Calculated properties

r²SCAN gives Gd- and Ta-codoped o-Hf$_{0.5}$Zr$_{0.5}$O$_2$ (Pca2₁), Gd at 3.12% and Ta at 3.12% of the cation sublattice (stress-free, one SQS (Hf$_{15}$Zr$_{15}$GdTaO$_{64}$), homogeneous switching, polar layers become spacers and spacers become polar) (remark: not checked against measurements) an energy of the switched state relative to the initial state, with the dopant sites unchanged of 0.0 meV per formula unit and a ferroelectric polarization P$_s$ along c, half of the total reversal 2P_s of 51.3 μC/cm².
r²SCAN predicts that HfO$_2$:Ce (Pca2₁, Ce on 6.25% of cation sites) (-1% biaxially strained (111) film, disorder represented by a single Hf$_{30}$Ce$_2$O$_{64}$ SQS, concerted polarization flip, polar and spacer layers exchanging roles) (remark: not checked against measurements) has an energy of the switched state relative to the initial state, with the dopant sites unchanged of 0.0 meV per formula unit and a ferroelectric polarization P$_s$ along c, half of the total reversal 2P_s of 51.2 μC/cm².
DFT-LDA gives Ga- and Ta-codoped o-ZrO$_2$ (Pca2₁), Ga at 6.25% and Ta at 6.25% of the cation sublattice (stress-free, one SQS (Zr$_{28}$Ga$_2$Ta$_2$O$_{64}$), homogeneous switching, polar layers become spacers and spacers become polar) (remark: not checked against measurements) an energy of the switched state relative to the initial state, with the dopant sites unchanged of 8.6 meV per formula unit and a ferroelectric polarization P$_s$ along c, half of the total reversal 2P_s of 52.2 μC/cm².
GGA-PBEsol gives Pca2_1 HfO$_2$:(Al,Sc) with 3.12% Al and 3.12% Sc on the cation sublattice and 1.56% charge-compensating V_O on the O sublattice (stress-free, one SQS (Hf$_{30}$AlScO$_{63}$), homogeneous switching, polar layers become spacers and spacers become polar) (remark: not checked against measurements) an energy of the switched state relative to the initial state, with the dopant sites unchanged of 10.4 meV per formula unit and a ferroelectric polarization P$_s$ along c, half of the total reversal 2P_s of 50.5 μC/cm².
r2SCAN+rVV10 predicts that polar orthorhombic (Pca21) Hf0.5Zr0.5O2 with Y on 6.25% of the cation sites and compensating vacancies on 1.56% of the O sites ((001) film at +3% biaxial strain, one quasi-random Hf15Zr15Y2O63 cell, uniform polarization reversal through the tetragonal structure) (remark: not checked against measurements; the tetragonal structure is no minimum here, so the path may pass by others) has an energy of the switched state relative to the initial state, with the dopant sites unchanged of 13.7 meV per formula unit and a ferroelectric polarization P$_s$ along c, half of the total reversal 2P_s of 37.0 μC/cm².
DFT-LDA gives Hf$_{0.5}$Zr$_{0.5}$O$_2$:Si (Pca2₁, Si on 3.12% of cation sites) (stress-free, one SQS (Zr$_{16}$Hf$_{15}$SiO$_{64}$), homogeneous switching, polar layers become spacers and spacers become polar) (remark: not checked against measurements) an energy of the switched state relative to the initial state, with the dopant sites unchanged of 1.2 meV per formula unit and a ferroelectric polarization P$_s$ along c, half of the total reversal 2P_s of 53.1 μC/cm².
GGA-PBEsol gives HfO$_2$:Zr (Pca2₁, Zr on 50% of cation sites) (stress-free, one SQS (Hf$_{16}$Zr$_{16}$O$_{64}$), homogeneous switching, polar layers become spacers and spacers become polar) (remark: not checked against measurements) an energy of the switched state relative to the initial state, with the dopant sites unchanged of 0.1 meV per formula unit and a ferroelectric polarization P$_s$ along c, half of the total reversal 2P_s of 54.5 μC/cm².
r2SCAN+rVV10 predicts that polar o-HfO$_2$ with 6.25% of the cations replaced by La and 1.56% of the O sites left vacant as compensation (stress-free, one SQS (Hf$_{30}$La$_2$O$_{63}$), homogeneous switching, polar layers become spacers and spacers become polar) (remark: not checked against measurements) has an energy of the switched state relative to the initial state, with the dopant sites unchanged of 30.7 meV per formula unit and a ferroelectric polarization P$_s$ along c, half of the total reversal 2P_s of 47.3 μC/cm².
GGA-PBEsol gives Gd- and Ta-codoped o-Hf$_{0.5}$Zr$_{0.5}$O$_2$ (Pca2₁), Gd at 6.25% and Ta at 6.25% of the cation sublattice (stress-free, one SQS (Hf$_{14}$Zr$_{14}$Gd$_2$Ta$_2$O$_{64}$), homogeneous switching, polar layers become spacers and spacers become polar) (remark: not checked against measurements) an energy of the switched state relative to the initial state, with the dopant sites unchanged of -2.8 meV per formula unit and a ferroelectric polarization P$_s$ along c, half of the total reversal 2P_s of 53.8 μC/cm².
DFT-LDA gives polar o-HfO$_2$ with 3.12% of the cations replaced by Ca and 1.56% of the O sites left vacant as compensation (ε = +3% (biaxial), (001) film, Hf$_{31}$CaO$_{63}$ SQS supercell, uniform P reversal along the tetragonal-mediated path) (remark: not checked against measurements; the tetragonal structure is no minimum here, so the path may pass by others) an energy of the switched state relative to the initial state, with the dopant sites unchanged of 10.3 meV per formula unit and a ferroelectric polarization P$_s$ along c, half of the total reversal 2P_s of 42.9 μC/cm².
r²SCAN gives polar o-ZrO$_2$ with 3.12% of the cations replaced by Mg and 1.56% of the O sites left vacant as compensation (ε = +1% (biaxial), (001) film, Zr$_{31}$MgO$_{63}$ SQS supercell, uniform P reversal along the tetragonal-mediated path) (remark: not checked against measurements) an energy of the switched state relative to the initial state, with the dopant sites unchanged of 7.7 meV per formula unit and a ferroelectric polarization P$_s$ along c, half of the total reversal 2P_s of 43.6 μC/cm².
r2SCAN+rVV10 gives Pca2₁ HfO$_2$ with 6.25% Sc on cation sites and 3.12% F on anion sites (stress-free, one SQS (Hf$_{30}$Sc$_2$O$_{62}$F$_2$), homogeneous switching, polar layers become spacers and spacers become polar) (remark: not checked against measurements) an energy of the switched state relative to the initial state, with the dopant sites unchanged of 34.2 meV per formula unit and a ferroelectric polarization P$_s$ along c, half of the total reversal 2P_s of 51.8 μC/cm².